Calculated properties

With HSE, we obtain for a N vacancy complexed with Ge on the Si site (V<sub>N</sub>–Ge<sub>Si</sub>) in β-Si<sub>3</sub>N<sub>4</sub> (charge 0, spin 1/2, on the N site with 3 Si at a mean 1.73 Å, about Cs symmetry, nucleus: N with 3 Si at 1.72 to 1.73 Å, 1.72 Å from the atom with the most spin, mean of 2 alike) a nitrogen-14 hyperfine interaction tensor eigenvalue closest to zero of 11.3 MHz, a ¹⁴N A-tensor eigenvalue of intermediate magnitude of 11.5 MHz, a largest-magnitude principal value of the ¹⁴N hyperfine tensor of 18.1 MHz and a core polarisation term of the ¹⁴N isotropic HFCC of -1.88 MHz.